Crystal	Symmetry	System	Method	Remark	Principal component of A(¹⁷⁷Hf) with the smallest absolute value [MHz]	Hafnium-177 hyperfine interaction tensor eigenvalue with the middle absolute value [MHz]	¹⁷⁷Hf principal hyperfine coupling constant (largest in magnitude) [MHz]
monoclinic hafnium dioxide	P2₁/c	C–vacancy complex (C_{O}–V_{O}), charge +1, spin 1/2, on the O site with 4 Hf at a mean 2.20 Å and the O site with 3 Hf at a mean 2.08 Å, about C1 symmetry, nucleus: Hf with 5 O at 2.04 to 2.17 Å and 1 C at 2.16 Å, 2.16 Å from the atom with the most spin	hybrid DFT (HSE06)	this charge is never the stable one; the isotropic part lacks core polarization	15.1	16.7	28.8